First-principles data

Formula, Space group, Method, Remark, Formation energy from the elements [eV per atom]
Al4InPAs4, Cm, DFT-LDA, doubtful: it includes the strain energy of another functional's geometry, -0.5
BaIn4Bi2, P42/mnm, PET-MAD-S 1.6 (machine-learned potential), -, -0.3
CsCuSe (cesium copper selenide), Cmcm, mBEEF, doubtful: it includes the strain energy of another functional's geometry, -0.9
Ti2Rh4Ni2B, I4/mmm, PET-OMat-S (machine-learned potential), -, -0.6
Pd2AuCu4, Cmcm, GGA-PBEsol, doubtful: it relaxed to a cell whose proportions differ from the given one's by over 8%, -0.1
Mg-Sc-Pd-Cu compound MgSc4PdCu2, R-3m, DFT-LDA, doubtful: it includes the strain energy of another functional's geometry, -0.3
Zr-Ta-Co-Ni compound Zr7TaCo2Ni2, Cmm2, SOGGA11, doubtful: it includes the strain energy of another functional's geometry, -0.3
Nb2AgF12, P-1, HSE06+D3(BJ), doubtful: it includes the strain energy of another functional's geometry, -2.7
PdIrTe3, Cmc21, PET-OMat-S (machine-learned potential), -, -0.3
Ga2AlCo3Mn3Ta3, Imm2, GGA-PBEsol, -, -0.3
BaSrCd4, F-43m, AM05, doubtful: it includes the strain energy of another functional's geometry, -0.3
rock-salt BaPo, -, GGA-PBEsol, -, -1.6
Ta6CN5, Amm2, vdW-DF-C09, doubtful: it includes the strain energy of another functional's geometry, -1.4
SrAuAl, Pnma, HSE06 hybrid DFT, doubtful: it includes the strain energy of another functional's geometry, -0.6
Ba3PbCu4Te8 (barium lead copper telluride), I4mm, GGA-PBEsol, -, -0.7
BaCo2B2, I4/mmm, HSE06 hybrid DFT, doubtful: it includes the strain energy of another functional's geometry, 0.0